Calculated properties

Q: What does PBEsol give for V2Sc [P6/mmm, hexagonal] (+2% equibiaxial strain in (0001)) (remark: doubtful)?
A: The energy relative to the unstrained structure is 9.335 meV atom⁻¹.

Q: What does CHGNet 0.3.0 (machine-learned potential) give for Ni4CaSrF12 [C2/m, monoclinic] (-1% equibiaxial strain in (001))?
A: The energy relative to the unstrained structure is 0.574 meV atom⁻¹ and the average in-plane stress (tensile positive) is -0.646 GPa.

Task: estimate the SevenNet-l3i5 (machine-learned potential) result for RhTi2 [I4/mmm, tetragonal] (-3% strain applied along the [001] axis).
Answer: energy relative to the unstrained structure 3.084 meV atom⁻¹ and stress along the uniaxial loading direction (positive for tension) -2.149 GPa

Task: estimate the rMS-RPBEl result for Zr2IrRu3 [R-3m] (-0.75% biaxial strain in the (0001) plane).
Answer: energy relative to the unstrained structure 2.521 meV atom⁻¹ and average in-plane stress (tensile positive) -3.178 GPa